First-principles data

r²SCAN predicts that tetragonal ordered ZnS0.75Se0.25 (P-4m2) has a calculated lowest direct bandgap of 2.386 eV.
PBE0 gives tetragonal Pb2OSe (I-42d) a calculated lowest direct bandgap of 1.331 eV.
r²SCAN+rVV10 predicts that Cu2CdSiSSe3 (Cm) (-1.6% uniaxial strain along [100]) has a calculated lowest direct bandgap of 0.963 eV.
r²SCAN0 predicts that GaAlBAs3 (P3m1) (at 5 GPa) has a calculated lowest direct bandgap of 2.089 eV.